Co4 Pd1 (#139), biaxial ε_∥ = -1.5%, (100) plane
functional: DFT (PBEsol)
net moment: 1.42 μB per atom